CH2 adsorbed on Mo(110) precovered with 1.1 PhMe per nm², slab area 1.75 × 10⁻¹⁴ cm² per cell
functional: rev-vdW-DF2
nearest-neighbour C_ads–Mo_surf distance: 2.20 angstrom
nearest-neighbour H_ads–Mo_surf distance: 2.01 angstrom
length of the longest C-H bond within the adsorbed species: 1.16 angstrom